Computed values

At the LAK on r²SCAN geometries level, GaAs (F-43m) with Si on 1.56% of the As sites (3.4×10²⁰ cm⁻³) (periodic array of neutral dopants, at the undoped r2SCAN lattice, no spin-orbit coupling) (remark: not checked against measurements) shows a valence band maximum relative to the Fermi level of 0.137 eV and a distance of the Fermi level below the bottom of the conduction band of 1.525 eV.

At the TASK on r²SCAN geometries level, Si₃Ge:In (P-4m2, [In] = 3.8×10²⁰ cm⁻³, 1.04% of Si sites) (ordered alloy, periodic array of neutral dopants, site beside 2 Si and 2 Ge, at the undoped r2SCAN lattice, site symmetry mm2, no spin-orbit coupling) (remark: not checked against measurements; another form is close in energy, and other methods may prefer it) shows an E_F depth below E_V (undoped host in the RBA, same hole density p) of 0.209 eV and a g(E_F) of the undoped host in the rigid-band model at equal hole concentration of 3e+21 per eV per cm³.

At the TASK on r²SCAN geometries level, Tl-substituted Si (Fd-3m, dopant site fraction 3.12%, dopant density 1.5×10²¹ cm⁻³) (non-SOC calculation, ordered array of neutral impurities, host at its undoped r2SCAN lattice constants) (remark: not checked against measurements) shows a valence band maximum relative to the Fermi level of 0.381 eV and a distance of the Fermi level below the bottom of the conduction band of 1.129 eV.

At the LAK on r²SCAN+rVV10 geometries level, 2H-MoS₂ (P63/mmc) substitutionally doped with niobium to 7.7×10²⁰ cm⁻³ (4.17% of the molybdenum sites) (layered bulk crystal, periodic neutral dopants, pristine r2SCAN+rVV10 cell, no SOC) (remark: not checked against measurements) shows a valence band maximum relative to the Fermi level of 0.360 eV and a distance of the Fermi level below the bottom of the conduction band of 1.394 eV.

According to HSE06 on r²SCAN geometries, 4H-SiC (P63mc) with B on 2.78% of the Si sites (1.3×10²¹ cm⁻³) (periodic array of neutral dopants, site beside 4 C (hexagonal), at the undoped r2SCAN lattice, site symmetry 3m, no spin-orbit coupling) (remark: not checked against measurements; another form is close in energy, and other methods may prefer it) has a valence band maximum relative to the Fermi level of 0.218 eV and a distance of the Fermi level below the bottom of the conduction band of 3.233 eV.

At the TASK on r²SCAN+rVV10 geometries level, 2H-WSe₂ (P63/mmc) substitutionally doped with niobium to 3.2×10²⁰ cm⁻³ (2% of the tungsten sites) (layered bulk crystal, periodic neutral dopants, pristine r2SCAN+rVV10 cell, no SOC) (remark: not checked against measurements; the sampled k-points may miss some valleys) shows a distance of E_F below the VB edge (undoped host, equal number of holes, jellium countercharge) of 0.210 eV.

At the TASK on r²SCAN geometries level, bulk InAs (F-43m) in which 3.7% of the indium sites are occupied by beryllium (impurity density 6.6×10²⁰ cm⁻³) (neutral dopant repeated periodically, cell clamped at the dopant-free r2SCAN+rVV10 lattice, SO coupling ignored) (remark: not checked against measurements) shows a distance of E_F below the VB edge (undoped host, equal number of holes, jellium countercharge) of 0.209 eV.

According to r2SCAN, bulk SiGe (F-43m) in which 3.12% of the silicon sites are occupied by boron (impurity density 7.3×10²⁰ cm⁻³) (ordered alloy, neutral dopants in a periodic supercell, undoped r2SCAN lattice parameters, without SOC) (remark: not checked against measurements) has an E_F depth below E_V (undoped host in the RBA, same hole density p) of 0.296 eV and a g(E_F) of the undoped host in the rigid-band model at equal hole concentration of 4e+21 per eV per cm³.